Computed values

With r²SCAN, we obtain for a free-standing 0.38 nm thick (100) film of Rh in Fm-3m (2 atomic layers) (remark: magnetic here, unlike the bulk, perhaps spuriously) a relaxed interlayer spacing (layers 1 and 2 from the top) of 1.758 Å.

Calculations on the reaction Mo(cht)(CO)2* + H2 → Mo(cht)(CO)(H2)* + CO on amorphous Al2O3 with 7.2 OH per nm², carrying the product of Mo(cht)(CO)3 → Mo(cht)(CO)2* + CO (1.11 nm² cell, gas at 10 Pa) with transition-state theory on optB88-vdW//r²SCAN+rVV10 (remark: not checked against measurements; one patch of a glass that a learned potential made; the ligand could probably leave far faster unaided; the slab has a lower form) yield a log10 of the net rate per site in s⁻¹, ignoring competing reactions (150 °C) of -15.6, a log10 of the net rate per site in s⁻¹, ignoring competing reactions (250 °C) of -11.6, a log10 of the net rate per site in s⁻¹, ignoring competing reactions (350 °C) of -8.9 and a log10 of the net rate per site in s⁻¹, ignoring competing reactions (450 °C) of -6.9.

With HSE06, we obtain for monoclinic P21/c ZrO₂ doped with 3.12% Ge on the cation sites (zero external stress, random alloy modelled by one Zr₃₁GeO₆₄ SQS) (remark: not checked against measurements) a shortest edge of the pseudocubic cell of 5.141 Å, a middle edge of the pseudocubic cell of 5.172 Å and a longest edge of the pseudocubic cell of 5.339 Å.

Calculations on an O atom (bonded to 3 Ga and 1 Zn; 3.00 Å from the defect) at an O vacancy holding two H (charge 0; as two H on metals; the missing O was bonded to 2 In and 1 Ga; nearest metals Ga at 1.9 Å, In at 2.0 Å, In at 2.5 Å, Zn at 3.1 Å and Ga at 3.4 Å) in amorphous InGaZnO4 (cooled at 3 K/ps) with LAK on r²SCAN geometries (remark: such values missed their lab check; a learned potential made the glass) yield a quadrupole coupling C_Q of ¹⁷O of 2.87 MHz.

Calculations on the gas-phase dissociative ionization e⁻ + SnMe3(vinyl) → SnMe2(vinyl) + CH3⁺ + 2 e⁻ with CCSD(T)//ωB97X-D3(BJ) (remark: not checked against measurements) yield a thermochemical threshold energy at 0 K of 12.79 eV.

With rev-vdW-DF2//r²SCAN+rVV10, we obtain for the etch step *RuF + *F → RuF2(g) (the Ru is an adatom, and takes F from the terrace) on Ru(0001) with a terrace F coverage of 1.0 nm⁻² (A = 1.01 nm² per surface cell) (remark: not checked against measurements; a higher saddle may lie on the way; the open-shell product is less sure) an overall barrier (largest rise from any state to a later one, desorption included) of 4.57 eV.

Calculations on polar o-Hf₀.₅Zr₀.₅O₂ with 6.25% of the cations replaced by Gd and 1.56% of the O sites left vacant as compensation ((001) thin film under +1% biaxial strain, one quasirandom Hf₁₅Zr₁₅Gd₂O₆₃ supercell) with r²SCAN+rVV10 (remark: not checked against measurements) yield a lattice constant a of 5.321 Å, a lattice constant b of 5.108 Å and a lattice constant c of 5.064 Å.

With r²SCAN, we obtain for AlAs (aluminum arsenide) in F-43m ([100] tensile deformation with full transverse and shear relaxation) (remark: this method missed its lab check) an ideal tensile strength (first peak of the true stress) of 26.3 GPa and a ratio of the ideal strength to the Young's modulus of 0.324.